r²SCAN-L run on Pt2Co [Immm, orthorhombic] finished: magnetic moment = 0.9 μB per atom